{"compound": "3C-SiC", "space_group": "F-43m", "system": "+0.75% shear strain between [110] and [001]", "lab value": "unstrained SiC (cubic, F-43m): band gap 2.39 eV (300 K)", "method": "DD-RSH-CAM", "theoretical band gap [eV]": 2.4}